Computed values

compound	symmetry	system	theory	remark	result
Ru3Al2Si3	P-1	B on Si's site, site 2i at 0.27 0.03 0.52, in the growth that favours it most	r2SCAN with HSE06 band edges	-	formation energy with Fermi level in mid gap 0.34 eV
(100)-oriented Al2NiO4 surface	P4122, no. 91	terminated by half a layer of Ni2O4 over NiAl3O4, from the bulk band edges	HSE06	-	ionization potential 6.9 eV
Ba2Ga6O11	Pnnm, no. 58	Sn_Ga, direct coordinates 0 0.5 0, Wyckoff symbol 2c	r2SCAN with HSE06 band edges	-	transition level above valence band (+1/0) 4.51 eV; transition level below conduction band (+1/0) 0.03 eV
Co0.492Rh0.508	Fm-3m, no. 225	random substitutional alloy	r2SCAN	-	mixing energy 43.5 meV/atom; interaction parameter 0.174 eV per shared site; net spin moment 1.37 μB/atom; density 10.67 g/cm³; volume above Vegard's law 3.3 %
Br3Li6N	Ibca, no. 73	Pm_Li, Wyckoff position 16f (0.18, 0.14, 0.69), at the chemical potential limit most favorable to the defect	r2SCAN with HSE06 band edges	-	formation energy with Fermi level in mid gap 1.40 eV
AlNbO8Sr4	P21/c, no. 14	v_Sr, on the 4e position, fractional coordinates 0.36, 0.72, 0.79	HSE06	-	transition level above valence band (0/-2) 1.09 eV; transition level below conduction band (0/-2) 3.51 eV
(110)-oriented B3C2Y2 surface	Cmmm, no. 65	terminated by Y over B	r2SCAN	-	outer atoms move out from slab middle (Y) -0.05 Å
ordered CuGa0.5Al0.5O2	P-3m1, no. 164	v_O, defect at 2d (1/3, 2/3, 0.09), optimal synthesis conditions for its formation	r2SCAN with HSE06 band edges	further charges may be stable	formation energy with Fermi level at valence band top (charge +2) 2.29 eV; formation energy with Fermi level at valence band top (charge 0) 3.29 eV
CuFSrTe	P4/nmm, no. 129	v_Cu	DD-RSH-CAM	-	transition level above valence band (0/-1) 0.08 eV; transition level below conduction band (0/-1) 3.16 eV
anticotunnite Li2O	-	S_O	r2SCAN with HSE06 band edges	further charges may be stable	unpaired electrons (charge +2) 0.00; unpaired electrons (charge +1) 1; unpaired electrons (charge 0) 0.00; unpaired electrons (charge -1) 1; unpaired electrons (charge -2) 0.00
hexagonal GeSb2Te4	-	v_Te, direct coordinates 0 0 0.13, Wyckoff symbol 6c	r2SCAN+rVV10 with HSE06 band edges	further charges may be stable	transition level above valence band (+2/0) 0.09 eV; transition level below conduction band (+2/0) 0.43 eV
Cs2Cu3ZrF12	R-3m	(0001) surface, ending in 3 F over 3 Cu, from the bulk band edges	r2SCAN	-	electron affinity 5.1 eV